Relaxed structures from a DFT study of N on C's site near the interface of SiO2 on the polar faces of 4H-SiC

They can include metastable forms and reference structures, such as a clean host or a free molecule. Learned potentials proposed many of the starting structures, and made any amorphous part.

A periodic cell (C90H8NO63Si120, charge -1), relaxed in r2SCAN:
282
Lattice="11.0972 0 0 -0.4268 11.089 0 -0.8096 0.6209 25.9901" pbc="T T T"
C 4.063 4.635 0.494
C 4.931 1.634 0.632
C 3.173 7.624 0.618
C 10.847 0.105 0.743
C 7.961 1.038 0.719
C 1.885 2.38 0.742
C 0.974 5.298 0.722
C 6.163 6.864 0.682
C 8.282 9.02 0.684
C 2.317 10.557 0.741
C 10.015 3.049 0.773
C 7.036 3.889 0.76
C 9.186 6.063 0.808
C 0.185 8.284 0.793
C 5.305 9.813 0.765
Si 3.624 2.897 1.227
Si 2.756 5.852 1.169
Si 6.598 2.174 1.335
Si 5.743 5.132 1.281
Si 7.857 7.318 1.346
Si 4.881 8.085 1.326
Si 1.897 8.816 1.338
Si 7.037 10.315 1.254
Si 1.455 0.658 1.361
Si 0.607 3.575 1.379
Si 8.739 4.314 1.385
Si -0.223 6.581 1.434
Si 9.985 9.495 1.369
Si 4.034 11.04 1.35
Si 9.632 1.36 1.485
C 3.619 2.898 3.144
C 2.753 5.843 3.117
C 1.46 0.663 3.231
C 6.597 2.15 3.214
C 5.732 5.118 3.17
C 7.879 7.317 3.226
C 4.882 8.071 3.205
C 1.906 8.803 3.221
C 10.002 9.517 3.249
C 7.041 10.304 3.164
C 4.035 11.034 3.221
C 9.602 1.383 3.316
C 0.619 3.605 3.252
C 8.738 4.354 3.253
C -0.219 6.568 3.285
Si 6.179 0.422 3.84
Si 3.175 1.174 3.835
Si 5.313 3.394 3.822
Si 2.342 4.124 3.824
Si 7.439 5.591 3.849
Si 4.452 6.341 3.819
Si 6.594 8.571 3.83
Si 0.21 1.891 3.914
Si 8.299 2.629 3.889
Si 10.447 4.838 3.893
Si 1.502 7.07 3.852
Si 9.584 7.801 3.886
Si 3.61 9.307 3.865
Si 0.621 10.025 3.873
Si 8.726 10.748 3.89
C 6.2 0.391 5.706
C 3.144 1.161 5.708
C 5.324 3.415 5.696
C 2.353 4.117 5.721
C 7.447 5.595 5.743
C 4.458 6.348 5.725
C 1.498 7.073 5.749
C 6.596 8.56 5.732
C 3.615 9.316 5.745
C 0.195 1.894 5.791
C 8.289 2.627 5.755
C 10.445 4.845 5.772
C 9.588 7.805 5.769
C 0.622 10.026 5.77
C 8.73 10.751 5.774
Si 1.481 0.668 6.391
Si 9.567 1.401 6.381
Si 6.519 2.118 6.375
Si 3.669 2.837 6.385
Si 0.656 3.624 6.377
Si 8.722 4.345 6.37
Si 5.731 5.111 6.351
Si 2.769 5.829 6.376
Si -0.211 6.574 6.371
Si 7.867 7.324 6.362
Si 4.879 8.08 6.365
Si 1.925 8.807 6.384
Si 10.015 9.531 6.397
Si 7.017 10.277 6.384
Si 4.055 11.103 6.388
C 7.865 7.333 8.244
C 1.489 0.672 8.297
C 9.585 1.388 8.264
Si 4.888 1.651 8.257
C 6.666 2.147 8.257
C 3.562 2.938 8.287
C 0.642 3.626 8.266
C 8.731 4.361 8.259
C 5.728 5.104 8.251
C 2.764 5.848 8.287
C -0.209 6.581 8.254
C 4.893 8.061 8.272
C 1.906 8.8 8.286
C 10.013 9.536 8.287
C 7.013 10.284 8.291
C 4.021 10.946 8.288
Si 9.165 6.112 8.829
Si 7.878 0.924 8.925
Si 1.916 2.407 8.934
Si 10.038 3.106 8.851
Si 6.996 3.852 8.851
Si 4.03 4.605 8.928
Si 1.06 5.343 8.911
Si 6.163 6.827 8.889
Si 3.192 7.571 8.915
Si 0.202 8.302 8.901
Si 8.295 9.05 8.905
Si 5.305 9.785 8.931
Si 2.341 10.523 8.925
Si -0.657 11.27 8.908
C 10.055 3.092 10.724
C 6.96 3.832 10.713
C 9.159 6.114 10.687
C 7.846 0.927 10.849
C 4.051 4.583 10.849
C 1.056 5.34 10.831
C 6.164 6.838 10.8
C 3.197 7.565 10.834
C 0.2 8.301 10.802
C 8.295 9.047 10.811
C 5.305 9.817 10.849
C 2.342 10.549 10.826
C -0.674 11.278 10.813
C 1.935 2.397 10.854
Si 8.725 4.343 11.118
N 4.876 1.654 11.156
Si 1.468 0.676 11.431
Si 5.771 5.098 11.413
Si -0.255 6.561 11.405
Si 7.882 7.301 11.399
Si 1.907 8.807 11.432
Si 10.014 9.544 11.408
Si 9.574 1.429 11.466
Si 6.568 2.156 11.492
Si 3.624 2.878 11.543
Si 0.616 3.618 11.468
Si 2.77 5.833 11.468
Si 4.898 8.075 11.477
Si 7.02 10.281 11.46
Si 4.028 11.035 11.52
C 8.736 4.337 12.846
C 1.476 0.678 13.295
C 5.816 5.084 13.303
C -0.284 6.535 13.314
C 7.901 7.273 13.304
C 1.879 8.798 13.314
C 10.017 9.56 13.285
C 6.626 2.18 13.431
C 0.566 3.627 13.431
C 2.783 5.858 13.381
C 4.918 8.057 13.43
C 7.021 10.28 13.355
C 4.016 10.974 13.443
C 9.583 1.454 13.454
C 3.578 2.927 13.509
Si 7.638 5.441 13.821
Si 8.358 2.881 13.912
Si 10.197 4.795 13.867
Si 4.551 6.301 13.946
Si 1.421 7.074 13.911
Si 9.597 7.816 13.866
Si 0.617 10.045 13.908
Si 6.169 0.425 13.997
Si 3.162 1.148 13.998
Si 0.223 1.875 14.013
Si 5.349 3.416 14.001
Si 6.662 8.526 13.985
Si 8.73 10.779 13.952
Si 2.245 4.197 14.069
Si 3.555 9.216 14.058
C 8.729 4.416 15.172
H 1.261 7.147 15.36
O 9.539 7.948 15.502
O 6.055 0.416 15.616
O 2.953 1.027 15.632
O 5.512 3.632 15.637
O 4.775 6.17 15.584
O 6.987 8.562 15.623
O 0.667 10.21 15.561
O 8.736 10.521 15.589
O 0.423 1.661 15.682
O 1.982 4.488 15.689
O 3.32 8.939 15.679
Si 1.523 0.545 16.246
Si 8.486 9.009 16.151
H 8.715 4.462 16.258
Si 5.176 4.924 16.552
H 10.393 1.753 17.098
Si 2.388 5.135 17.123
O 2.428 6.752 17.134
Si 3.074 8.244 17.135
Si 6.216 0.747 17.17
O 7.44 1.787 17.329
O 3.871 4.576 17.443
O 6.264 5.296 17.686
O 8.748 8.962 17.722
O 4.879 1.459 17.766
O 4.54 8.174 17.806
O 1.214 11.507 17.85
O 6.074 10.411 17.904
O 10.011 1.54 17.962
O 2.094 9.11 18.094
O 1.487 4.577 18.348
Si 8.6 2.158 18.393
O 8.712 3.78 18.532
O 8.941 6.486 18.715
Si 5.568 9.065 18.66
Si 8.383 7.992 18.957
Si 1.472 10.329 18.96
O 6.771 8.068 19.073
Si 4.551 2.216 19.164
O 2.987 2.599 19.297
Si 5.876 5.043 19.28
O 5.483 3.485 19.436
Si 8.696 5.08 19.499
Si 1.876 3.701 19.67
O 0.054 10.014 19.658
O 8.152 1.452 19.782
H 4.827 5.934 19.764
O 4.828 9.545 19.999
O 0.522 2.993 20.213
O 7.224 5.232 20.159
O 2.491 10.677 20.194
O 4.964 1.16 20.307
O 9.039 8.592 20.293
O 9.803 4.874 20.651
Si 4.046 10.764 20.692
Si 10.085 9.696 20.83
O 2.43 4.653 20.888
Si 8.661 1.171 21.285
Si -0.521 3.607 21.307
O 9.251 10.995 21.315
O 9.509 2.485 21.729
O 1.045 6.704 21.749
O -0.232 9.032 22.083
O 7.342 0.933 22.209
Si 1.648 5.257 22.183
O 4.515 10.666 22.238
O 0.408 4.225 22.504
Si 0.192 7.64 22.763
Si 5.62 11.527 23.078
O 9.962 6.798 23.198
O 2.531 5.527 23.508
O 5.22 1.581 23.827
O 1.144 7.914 24.046
O 8.84 4.459 24.087
O 4.09 3.702 24.205
O 2.622 1.577 24.348
O 9.771 2.032 24.304
O 5.081 5.99 24.296
O 3.936 8.18 24.255
O 6.676 8.248 24.254
O 2.383 10.111 24.317
O 8.708 10.375 24.31
O 6.164 10.654 24.307
O -0.001 11.236 24.315
Si 9.589 5.878 24.471
Si 3.679 5.18 24.608
Si 4.068 2.209 24.747
Si 5.324 7.514 24.81
Si 2.444 8.56 24.765
Si 7.321 9.665 24.828
Si 1.498 11.315 24.894
Si 9.632 11.623 24.876
Si 8.804 3.121 25.039
O 7.451 2.139 25.308
O -0.092 5.672 25.278
O 8.542 6.761 25.346
H 0.991 3.018 25.637
H 6.264 4.499 25.656
H -0.645 8.855 25.688
H 4.459 10.441 25.663

A periodic cell (C90H8NO63Si120, net moment 1 μB), relaxed in r2SCAN:
282
Lattice="11.0972 0 0 -0.4268 11.089 0 -0.8096 0.6209 25.9901" pbc="T T T"
C 4.061 4.628 0.502
C 4.932 1.628 0.643
C 3.171 7.618 0.622
C 7.961 1.035 0.73
C 0.972 5.295 0.722
C 6.158 6.856 0.695
C 8.276 9.021 0.694
C 10.851 0.105 0.756
C 1.887 2.375 0.755
C 10.015 3.045 0.779
C 7.034 3.883 0.772
C 9.184 6.06 0.809
C 0.184 8.282 0.796
C 5.304 9.809 0.777
C 2.318 10.553 0.752
Si 3.627 2.892 1.23
Si 2.754 5.846 1.167
Si 6.596 2.168 1.342
Si 5.739 5.123 1.289
Si 7.854 7.315 1.345
Si 4.878 8.078 1.327
Si 1.896 8.811 1.337
Si 7.034 10.314 1.264
Si 1.46 0.654 1.373
Si 0.607 3.572 1.379
Si 8.739 4.31 1.384
Si -0.225 6.578 1.429
Si 9.983 9.493 1.369
Si 4.034 11.036 1.356
Si 9.634 1.358 1.488
C 2.751 5.835 3.123
C 6.595 2.144 3.231
C 3.621 2.891 3.16
C 5.729 5.104 3.191
C 7.876 7.312 3.228
C 4.878 8.065 3.212
C 1.906 8.798 3.227
C 7.035 10.305 3.186
C 4.035 11.029 3.237
C 1.47 0.661 3.255
C 9.603 1.381 3.324
C 0.621 3.602 3.259
C 8.737 4.349 3.258
C -0.22 6.565 3.283
C 10.001 9.514 3.251
Si 5.31 3.379 3.839
Si 2.343 4.117 3.821
Si 7.44 5.587 3.849
Si 4.449 6.334 3.82
Si 1.498 7.065 3.847
Si 6.592 8.564 3.831
Si 6.172 0.422 3.855
Si 3.186 1.172 3.853
Si 0.211 1.889 3.915
Si 8.299 2.625 3.886
Si 10.447 4.837 3.888
Si 9.582 7.798 3.882
Si 3.607 9.3 3.861
Si 0.619 10.018 3.874
Si 8.727 10.744 3.892
C 5.314 3.373 5.744
C 2.348 4.115 5.739
C 7.444 5.589 5.741
C 4.454 6.337 5.725
C 1.495 7.066 5.745
C 6.59 8.559 5.731
C 6.171 0.41 5.751
C 3.186 1.166 5.76
C 0.202 1.891 5.79
C 8.297 2.625 5.769
C 10.445 4.842 5.768
C 9.585 7.801 5.765
C 3.608 9.298 5.758
C 0.622 10.022 5.768
C 8.726 10.749 5.774
Si 1.48 0.661 6.398
Si 9.581 1.389 6.385
Si 6.587 2.13 6.376
Si 3.619 2.882 6.395
Si 0.641 3.622 6.383
Si 8.729 4.355 6.372
Si 5.731 5.106 6.358
Si 2.764 5.837 6.384
Si -0.216 6.573 6.37
Si 7.866 7.321 6.36
Si 4.885 8.06 6.37
Si 1.908 8.791 6.388
Si 10.011 9.525 6.396
Si 7.018 10.27 6.391
Si 4.039 11.02 6.388
C 8.731 4.353 8.25
C 5.727 5.109 8.24
C -0.213 6.579 8.244
C 7.862 7.328 8.236
C 1.478 0.664 8.286
C 9.58 1.388 8.258
C 6.583 2.12 8.266
C 3.627 2.869 8.315
C 0.648 3.623 8.261
C 2.761 5.835 8.282
C 4.886 8.058 8.265
C 1.908 8.793 8.28
C 10.012 9.532 8.28
C 7.017 10.274 8.283
C 4.038 11.016 8.293
Si 6.992 3.857 8.836
Si 9.162 6.112 8.83
Si 7.881 0.91 8.916
Si 4.9 1.632 8.945
Si 1.91 2.391 8.929
Si 10.041 3.104 8.861
Si 4.038 4.606 8.924
Si 1.051 5.345 8.916
Si 6.165 6.827 8.891
Si 3.188 7.561 8.926
Si 0.198 8.298 8.904
Si 8.299 9.04 8.904
Si 5.314 9.774 8.921
Si 2.329 10.521 8.913
Si -0.663 11.262 8.91
C 10.049 3.099 10.719
C 6.961 3.831 10.688
C 9.153 6.116 10.679
C 7.877 0.917 10.825
N 4.971 1.56 10.8
C 1.883 2.389 10.821
C 4.049 4.632 10.82
C 1.039 5.353 10.817
C 6.164 6.827 10.789
C 3.187 7.568 10.829
C 0.195 8.302 10.795
C 8.296 9.041 10.8
C 5.313 9.782 10.824
C 2.342 10.546 10.801
C -0.669 11.273 10.803
Si 8.725 4.346 11.108
Si 1.468 0.674 11.42
Si 6.597 2.147 11.432
Si 5.767 5.093 11.401
Si -0.263 6.563 11.406
Si 7.877 7.298 11.398
Si 1.903 8.805 11.425
Si 10.011 9.544 11.405
Si 7.024 10.274 11.446
Si 9.59 1.431 11.459
Si 0.623 3.637 11.487
Si 2.745 5.826 11.488
Si 4.894 8.055 11.47
Si 4.037 11.002 11.459
Si 3.381 3.108 11.646
C 8.722 4.345 12.831
C 1.469 0.685 13.276
C 5.8 5.084 13.278
C -0.293 6.538 13.312
C 7.892 7.274 13.295
C 1.871 8.811 13.297
C 10.009 9.561 13.275
C 7.015 10.283 13.334
C 9.573 1.454 13.438
C 6.591 2.173 13.354
C 0.538 3.63 13.431
C 2.777 5.888 13.391
C 4.916 8.064 13.411
C 4.021 11.004 13.373
C 3.573 2.927 13.531
Si 7.619 5.441 13.81
Si 8.34 2.881 13.876
Si 10.178 4.793 13.867
Si 4.543 6.311 13.939
Si 1.412 7.09 13.917
Si 9.588 7.818 13.862
Si 0.609 10.052 13.897
Si 8.722 10.781 13.939
Si 6.163 0.433 13.962
Si 3.159 1.149 13.975
Si 0.213 1.883 14.009
Si 5.341 3.414 13.976
Si 2.223 4.215 14.038
Si 6.656 8.531 13.973
Si 3.551 9.225 14.025
C 8.689 4.406 15.156
H 1.234 7.191 15.361
O 9.526 7.953 15.494
O 0.654 10.211 15.545
O 6.047 0.453 15.578
O 2.957 0.999 15.604
O 5.531 3.63 15.605
O 4.801 6.173 15.565
O 6.979 8.575 15.608
O 3.33 8.969 15.649
O 8.725 10.529 15.573
O 0.428 1.663 15.668
O 1.938 4.518 15.666
Si 8.478 9.019 16.144
Si 1.524 0.542 16.234
H 8.662 4.439 16.242
Si 5.18 4.917 16.529
Si 6.212 0.761 17.143
H 10.396 1.764 17.102
Si 2.382 5.147 17.096
O 2.449 6.765 17.096
Si 3.082 8.261 17.107
O 7.438 1.797 17.313
O 3.861 4.562 17.393
O 4.875 1.464 17.748
O 6.261 5.29 17.666
O 8.749 8.972 17.712
O 4.545 8.192 17.777
O 1.213 11.511 17.836
O 6.078 10.419 17.86
O 10.004 1.537 17.958
O 2.095 9.12 18.065
O 1.497 4.609 18.342
Si 8.594 2.162 18.385
O 8.712 3.783 18.522
Si 5.575 9.08 18.632
O 8.94 6.49 18.701
Si 8.384 7.997 18.945
Si 1.474 10.33 18.945
Si 4.543 2.224 19.146
O 6.772 8.078 19.05
O 2.98 2.609 19.276
Si 5.871 5.049 19.261
O 5.475 3.493 19.418
Si 8.691 5.086 19.488
O 0.059 10.012 19.648
Si 1.876 3.717 19.655
H 4.818 5.944 19.732
O 8.145 1.457 19.775
O 4.843 9.567 19.974
O 7.217 5.241 20.142
O 0.518 3.011 20.194
O 2.495 10.675 20.177
O 4.956 1.173 20.295
O 9.04 8.593 20.282
O 9.79 4.88 20.648
Si 4.05 10.773 20.672
Si 10.086 9.698 20.818
O 2.434 4.653 20.887
Si 8.662 1.173 21.274
Si -0.525 3.613 21.293
O 9.251 10.996 21.307
O 9.513 2.484 21.724
O 1.052 6.706 21.753
O -0.235 9.034 22.077
O 7.347 0.934 22.211
Si 1.648 5.254 22.178
O 4.516 10.67 22.222
O 0.402 4.228 22.497
Si 0.192 7.644 22.756
Si 5.621 11.522 23.066
O 9.964 6.799 23.201
O 2.527 5.516 23.513
O 5.221 1.568 23.836
O 1.139 7.919 24.048
O 8.835 4.458 24.096
O 4.102 3.697 24.22
O 9.769 2.029 24.313
O 5.081 5.983 24.309
O 3.936 8.175 24.265
O 6.678 8.24 24.275
O 2.392 10.113 24.332
O 8.709 10.372 24.328
O 6.16 10.646 24.301
O 0.001 11.23 24.328
O 2.62 1.579 24.364
Si 9.592 5.875 24.467
Si 3.677 5.174 24.606
Si 4.073 2.201 24.749
Si 5.322 7.507 24.817
Si 2.442 8.556 24.763
Si 7.316 9.666 24.83
Si 1.5 11.313 24.9
Si 9.634 11.622 24.881
Si 8.801 3.119 25.041
O 7.449 2.136 25.322
O -0.091 5.661 25.282
O 8.55 6.761 25.35
H 0.996 3.008 25.649
H 6.255 4.492 25.668
H -0.644 8.855 25.691
H 4.461 10.441 25.674

A periodic cell (C90H8NO63Si120, net moment 1 μB), relaxed in r2SCAN:
282
Lattice="11.0972 0 0 -0.4268 11.089 0 -0.8096 0.6209 25.9901" pbc="T T T"
C 4.062 4.634 0.498
C 4.932 1.633 0.639
C 3.172 7.623 0.621
C 7.961 1.038 0.726
C 1.886 2.38 0.75
C 0.973 5.299 0.722
C 6.16 6.862 0.69
C 8.279 9.023 0.693
C 2.318 10.557 0.748
C 10.85 0.107 0.752
C 10.014 3.049 0.776
C 7.034 3.888 0.768
C 9.185 6.064 0.808
C 0.184 8.285 0.795
C 5.304 9.813 0.774
Si 3.626 2.897 1.227
Si 2.755 5.852 1.164
Si 6.597 2.173 1.339
Si 5.74 5.129 1.285
Si 7.855 7.318 1.345
Si 4.88 8.083 1.325
Si 1.896 8.816 1.335
Si 7.035 10.317 1.259
Si 1.458 0.658 1.368
Si 0.606 3.576 1.376
Si 8.739 4.315 1.383
Si -0.224 6.582 1.43
Si 9.984 9.496 1.369
Si 4.034 11.04 1.353
Si 9.634 1.361 1.485
C 2.752 5.842 3.119
C 1.466 0.665 3.247
C 6.596 2.149 3.225
C 3.62 2.897 3.154
C 5.731 5.112 3.184
C 7.877 7.317 3.229
C 4.881 8.069 3.209
C 1.905 8.803 3.224
C 7.037 10.307 3.179
C 4.035 11.033 3.231
C 9.603 1.384 3.32
C 0.618 3.606 3.255
C 8.737 4.355 3.255
C -0.22 6.569 3.285
C 10.001 9.518 3.252
Si 6.175 0.424 3.848
Si 3.181 1.175 3.844
Si 5.312 3.388 3.831
Si 2.34 4.125 3.816
Si 7.439 5.591 3.849
Si 4.45 6.339 3.817
Si 1.499 7.07 3.847
Si 6.593 8.569 3.83
Si 0.211 1.893 3.914
Si 8.302 2.63 3.882
Si 10.446 4.841 3.888
Si 9.583 7.802 3.884
Si 3.608 9.303 3.858
Si 0.62 10.024 3.873
Si 8.727 10.748 3.891
C 6.181 0.407 5.737
C 3.171 1.168 5.742
C 5.317 3.391 5.727
C 2.345 4.124 5.724
C 7.444 5.594 5.744
C 4.456 6.343 5.726
C 1.496 7.072 5.747
C 6.593 8.562 5.734
C 3.61 9.303 5.748
C 0.2 1.895 5.792
C 8.299 2.63 5.758
C 10.444 4.847 5.77
C 9.586 7.805 5.769
C 0.623 10.027 5.772
C 8.727 10.752 5.776
Si 1.481 0.667 6.397
Si 9.576 1.396 6.382
Si 6.569 2.132 6.364
Si 3.629 2.876 6.375
Si 0.645 3.626 6.377
Si 8.726 4.355 6.37
Si 5.731 5.11 6.356
Si 2.765 5.838 6.377
Si -0.214 6.576 6.37
Si 7.866 7.325 6.362
Si 4.884 8.07 6.366
Si 1.914 8.8 6.385
Si 10.013 9.53 6.396
Si 7.017 10.276 6.389
Si 4.042 11.047 6.378
C 6.633 2.14 8.248
C 5.727 5.108 8.25
C 7.864 7.333 8.243
C 1.484 0.671 8.297
C 9.581 1.39 8.262
C 3.583 2.917 8.277
C 0.644 3.627 8.264
C 8.731 4.359 8.256
C 2.762 5.845 8.285
C -0.21 6.581 8.252
C 4.89 8.063 8.27
C 1.907 8.799 8.284
C 10.012 9.536 8.286
C 7.013 10.283 8.29
C 4.025 10.975 8.277
Si 4.887 1.651 8.567
Si 6.997 3.86 8.846
Si 9.164 6.115 8.831
Si 7.879 0.92 8.921
Si 1.909 2.404 8.931
Si 10.039 3.106 8.853
Si 4.032 4.611 8.925
Si 1.057 5.345 8.913
Si 6.165 6.831 8.891
Si 3.191 7.569 8.917
Si 0.199 8.302 8.903
Si 8.297 9.048 8.907
Si 5.309 9.782 8.928
Si 2.332 10.521 8.921
Si -0.662 11.267 8.91
C 10.056 3.093 10.721
C 6.963 3.834 10.704
C 9.158 6.116 10.685
C 7.848 0.928 10.839
C 1.933 2.399 10.844
C 4.049 4.585 10.839
C 1.055 5.341 10.829
C 6.163 6.838 10.796
C 3.196 7.565 10.831
C 0.198 8.301 10.8
C 8.294 9.048 10.808
C 5.304 9.815 10.839
C 2.341 10.547 10.817
C -0.675 11.278 10.81
N 4.876 1.655 11.053
Si 8.729 4.347 11.116
Si 1.466 0.676 11.428
Si 5.771 5.099 11.409
Si -0.256 6.561 11.408
Si 7.882 7.301 11.401
Si 1.904 8.804 11.432
Si 10.013 9.544 11.41
Si 9.577 1.43 11.467
Si 6.583 2.162 11.483
Si 3.613 2.889 11.535
Si 0.613 3.62 11.469
Si 2.767 5.836 11.468
Si 4.898 8.072 11.478
Si 7.02 10.28 11.459
Si 4.023 11.02 11.511
C 8.735 4.338 12.841
C 1.475 0.678 13.286
C 5.815 5.083 13.292
C -0.286 6.535 13.313
C 7.9 7.273 13.301
C 1.878 8.799 13.309
C 10.016 9.559 13.282
C 7.02 10.281 13.349
C 9.581 1.454 13.448
C 6.616 2.178 13.408
C 0.565 3.626 13.425
C 2.783 5.859 13.376
C 4.918 8.059 13.423
C 4.018 10.983 13.424
C 3.582 2.922 13.488
Si 7.637 5.441 13.819
Si 8.356 2.881 13.906
Si 10.194 4.795 13.866
Si 4.553 6.302 13.944
Si 1.42 7.074 13.912
Si 9.595 7.816 13.867
Si 0.616 10.046 13.906
Si 6.169 0.426 13.991
Si 3.159 1.148 13.99
Si 0.223 1.875 14.012
Si 5.347 3.418 13.992
Si 6.662 8.527 13.985
Si 8.729 10.778 13.951
Si 2.244 4.199 14.065
Si 3.554 9.216 14.054
C 8.721 4.411 15.168
H 1.261 7.149 15.359
O 9.537 7.949 15.5
O 6.051 0.43 15.605
O 2.954 1.028 15.62
O 5.51 3.63 15.623
O 4.786 6.168 15.575
O 6.987 8.566 15.618
O 0.668 10.214 15.554
O 8.734 10.522 15.584
O 0.426 1.662 15.674
O 1.988 4.484 15.681
O 3.323 8.944 15.671
Si 1.526 0.547 16.246
Si 8.486 9.011 16.154
H 8.704 4.454 16.254
Si 5.181 4.921 16.548
H 10.397 1.759 17.112
Si 2.391 5.135 17.12
O 2.434 6.751 17.116
Si 3.076 8.246 17.132
Si 6.218 0.747 17.167
O 7.442 1.787 17.325
O 3.873 4.573 17.432
O 6.27 5.29 17.677
O 8.752 8.963 17.721
O 4.879 1.454 17.764
O 4.541 8.175 17.799
O 1.219 11.508 17.846
O 6.079 10.405 17.885
O 10.008 1.529 17.967
O 2.091 9.111 18.084
O 1.49 4.579 18.343
Si 8.599 2.156 18.395
O 8.718 3.779 18.524
O 8.946 6.485 18.708
Si 5.573 9.065 18.653
Si 8.387 7.989 18.956
Si 1.474 10.328 18.958
O 6.774 8.066 19.064
Si 4.552 2.215 19.162
O 2.99 2.602 19.291
Si 5.881 5.04 19.274
O 5.488 3.483 19.425
Si 8.702 5.079 19.494
Si 1.877 3.701 19.667
O 0.056 10.016 19.655
O 8.146 1.456 19.784
H 4.83 5.933 19.751
O 4.838 9.551 19.991
O 0.524 2.992 20.209
O 7.229 5.231 20.152
O 2.496 10.673 20.188
O 4.964 1.162 20.308
O 9.043 8.589 20.291
O 9.806 4.872 20.647
Si 4.051 10.764 20.688
Si 10.086 9.697 20.827
O 2.431 4.654 20.886
Si 8.661 1.171 21.285
Si -0.519 3.605 21.304
O 9.249 10.993 21.313
O 9.512 2.482 21.731
O 1.049 6.705 21.752
O -0.23 9.035 22.082
O 7.344 0.932 22.215
Si 1.648 5.256 22.181
O 4.517 10.663 22.236
O 0.408 4.225 22.503
Si 0.193 7.643 22.76
Si 5.62 11.523 23.076
O 9.964 6.8 23.199
O 2.531 5.522 23.51
O 5.219 1.573 23.833
O 1.142 7.917 24.048
O 8.835 4.461 24.093
O 4.101 3.701 24.215
O 9.769 2.033 24.311
O 5.083 5.989 24.305
O 3.938 8.18 24.262
O 6.679 8.246 24.267
O 2.389 10.115 24.326
O 8.709 10.375 24.322
O 6.162 10.653 24.311
O 0 11.235 24.323
O 2.619 1.582 24.359
Si 9.59 5.879 24.468
Si 3.68 5.179 24.605
Si 4.07 2.207 24.748
Si 5.324 7.512 24.813
Si 2.444 8.56 24.763
Si 7.319 9.667 24.831
Si 1.499 11.317 24.897
Si 9.633 11.624 24.88
Si 8.801 3.122 25.039
O 7.448 2.14 25.317
O -0.093 5.666 25.28
O 8.548 6.765 25.349
H 0.994 3.014 25.645
H 6.258 4.497 25.664
H -0.647 8.858 25.69
H 4.461 10.444 25.671
